compound  symmetry  case  theory  remark  result
Sr2ZrTiO6  Fm-3m  ε_[001] = -3%, uniaxial  DFT (r2SCAN)  -  ΔE vs. the undeformed cell 12.84 meV/atom; uniaxial stress (tension positive) -10.71 GPa
Cd3ZnO4  C2/m  -  DFT-PBE  -  energy relative to the C2/m ordering 0.000 meV/atom
layered alpha-LiAlO2  -  -  DFT (LDA)  -  static dielectric constant ε_0 10.8
HfZrNbSe6  -  sheet  WC  -  E_vac − E_F 5.22 eV
In2Ga3BSb6  Pmm2  -  PET-OMat-S (machine-learned potential)  without LO-TO splitting  highest phonon wavenumber at q = 0 (without LO–TO splitting) 506 cm^-1
Pb2TiTaO6  P4/mmm  -  SCAN  doubtful  magnetization M 0.07 μ_B/atom
NaNbS2  P6_3/mmc  +1.5% isotropic strain within the (11-20) plane  DFT-PBEsol  -  ΔE vs. the undeformed cell 4.106 meV/atom; average in-plane stress (σ_xx + σ_yy)/2 (tensile > 0) 2.483 GPa
Hf2Te3Se  -  2D slab  DFT (r2SCAN)  -  computed band-gap energy 0.00 eV